Computed values

When a Cl atom (bonded to Al, and to Al of the surface) of intact adsorbed AlMe2Cl on clean α-Al2O3(0001) slab (0.73 nm⁻² coverage) is calculated with PBEsol ΔSCF on r2SCAN+rVV10 geometries (remark: not checked against measurements), the core-level Cl 2p3/2 binding-energy shift (relative to Cl bonded to Al in gaseous AlMe2Cl) is -0.46 eV.

We ran r2SCAN ΔSCF on r2SCAN+rVV10 geometries on a Cl atom (in C2H5Cl3Ta; bonded to Ta; accepting an H bond from O; one of 3 alike) of the adsorbed product of the step O-TaCl4* + BEt3 → O-TaEtCl3* + BEt2Cl (earlier: TaCl5 binds at O-H and loses Cl as HCl) on hydroxylated α-cristobalite SiO2(101) (single silanols, 4.9 OH/nm²) (0.61 nm⁻² coverage) (remark: not checked against measurements; the product may have lower forms) and found that its shift in chlorine 2p3/2 binding energy from the average for nonequivalent chlorine atoms bonded to tantalum in TaCl5 vapor is -1.03 eV, its initial-state part of the Cl 2p3/2 shift (relative to Cl bonded to Ta in gaseous TaCl5, the mean over its unlike such atoms) is -0.44 eV and its final-state (screening) part of the Cl 2p3/2 shift (relative to Cl bonded to Ta in gaseous TaCl5, the mean over its unlike such atoms) is -0.59 eV.

When a Cl atom (bonded to Ta) of intact adsorbed TaCl5 on bare (0001)-oriented ruthenium surface (0.99 nm⁻² coverage) is calculated with r2SCAN ΔSCF on r2SCAN+rVV10 geometries (remark: not checked against measurements; a charge-transfer final state, so the main line may lie higher), the ΔE_B(Cl 2p3/2) vs. TaCl5(g) (Cl bound to Ta, 2.27 Å from its heavy neighbor) after adding the work function Φ of the adsorbate-free surface is -3.47 eV and the final-state (screening) part of the Cl 2p3/2 shift (relative to Cl bonded to Ta in gaseous TaCl5, 2.27 Å from its heavy neighbour, after adding the adsorbate-free surface's work function) is -2.00 eV.

We ran HSE06 ΔSCF on r2SCAN+rVV10 geometries on a Cl atom (bonded to Zr; one of 4 alike) of intact adsorbed ZrCl4 on Si(100)-(2×1), with one H on each dimer atom (coverage 0.85 per nm²) (remark: not checked against measurements) and found that its Cl 2p3/2 core-level shift with respect to Zr-bound Cl in gaseous ZrCl4 is -1.76 eV.

When a Cl atom (in Cl4Si2; bonded to Si; one of 2 alike) of reacted Si2Cl6 (split into Cl4Si2 (on Ni and Si) and 2 × Cl (on Si)) on NiSi(010) (clean surface, Pnma indexing, b = shortest axis) (0.89 nm⁻² coverage) is calculated with r2SCAN ΔSCF on r2SCAN+rVV10 geometries (remark: not checked against measurements; the thin slab distorts; the surface is metastable, as it has a lower form; other products may be lower), the ΔE_B(Cl 2p3/2) relative to Si-bonded Cl in Si2Cl6 gas with the surface's pre-adsorption work function added is -2.81 eV, the ΔBE_initial(Cl 2p3/2) vs. Cl bonded to Si in Si2Cl6(g), with Φ of the adsorbate-free surface added is -0.72 eV and the Cl 2p3/2 BE shift due to final-state effects, referenced to Cl bound to Si in Si2Cl6 vapor (WF of the adsorbate-free surface added to the BE) is -2.09 eV.

When a Cl atom (bonded to 3 Mo of the surface) of reacted MoOCl4 (split into Cl3MoO (on Mo and O) and Cl (on Mo)) on Mo(110)-(2×1)-O (θ = 1/2, 3-fold hollow sites) (0.89 nm⁻² coverage) is calculated with PBEsol ΔSCF on r2SCAN+rVV10 geometries (remark: not checked against measurements; other products may be lower), the ΔE_B(Cl 2p3/2) relative to Mo-bonded Cl in MoOCl4 gas with the surface's pre-adsorption work function added is -1.65 eV.

When a Cl atom (bonded to Si; accepting an H bond from O) of intact adsorbed SiCl4 on hydroxylated m-HfO2(-111) with terminal and bridging OH coverages of 2.3 and 2.3 nm⁻² (0.76 nm⁻² coverage) is calculated with r2SCAN ΔSCF on r2SCAN+rVV10 geometries (remark: not checked against measurements; at best metastable, as a reacted form is lower), the Cl 2p3/2 core-level shift with respect to Si-bound Cl in gaseous SiCl4 is -2.51 eV, the initial-state term of ΔE_B(Cl 2p3/2) relative to Cl attached to Si in SiCl4 gas is -1.25 eV and the Cl 2p3/2 final-state shift (screening part only) vs. Si-bonded Cl in SiCl4(g) is -1.26 eV.

When a Cl atom (bonded to 3 Cu of the surface) of reacted Al2Cl6 (split into Al2Cl5 (on Cu) and Cl (on Cu)) on bare Cu(111) (coverage 1.14 per nm²) is calculated with PBEsol ΔSCF on r2SCAN+rVV10 geometries (remark: not checked against measurements; other products may be lower), the Cl 2p3/2 CLS relative to Cl coordinated to 2 Al in an isolated Al2Cl6 molecule, with the pre-adsorption surface work function added is -4.21 eV.

When a Cl atom (in Cl3MoO; bonded to Mo, and to Ir of the surface; Cl-Mo 2.38 Å, Cl-surface Ir 2.42 Å) of reacted MoOCl4 (split into Cl3MoO (on Ir) and Cl (on Ir)) on bare Ir(111) (coverage 0.98 per nm²) is calculated with r2SCAN ΔSCF on r2SCAN+rVV10 geometries (remark: not checked against measurements; other products may be lower), the ΔE_B(Cl 2p3/2) relative to Mo-bonded Cl in MoOCl4 gas with the surface's pre-adsorption work function added is -1.63 eV, the ΔBE_initial(Cl 2p3/2) vs. Cl bonded to Mo in MoOCl4(g), with Φ of the adsorbate-free surface added is 0.84 eV and the Cl 2p3/2 BE shift due to final-state effects, referenced to Cl bound to Mo in MoOCl4 vapor (WF of the adsorbate-free surface added to the BE) is -2.47 eV.

When a Cl atom (bonded to Al, and to Zn of the surface; accepting an H bond from O) of intact adsorbed AlMe2Cl on amorphous InGaZnO4 with 6.9 OH per nm² (coverage 0.86 per nm²) is calculated with HSE06 ΔSCF on r2SCAN+rVV10 geometries (remark: not checked against measurements; one small patch, and a learned potential made the glass; the surface is metastable, as it has a lower form; a bond of the surface opens), the core-level Cl 2p3/2 binding-energy shift (relative to Cl bonded to Al in gaseous AlMe2Cl) is -1.21 eV.